formula, method, remark, result
SiI2* → SiI* + I* on the Si-terminated NiSi2(111) surface, rev-vdW-DF2, "this method missed its lab check; no saddle, as the path falls straight to the products; a reactant or product has no intact minimum", energy of the proposed path's top relative to the gas-phase reactant -2.13 eV
bare Cu2O(111), r2SCAN+rVV10, "the surface is metastable, as it has a lower form; a thin slab's edges, which may be those of its other face", valence band maximum relative to the vacuum level -5.16 eV; conduction band minimum relative to the vacuum level -4.29 eV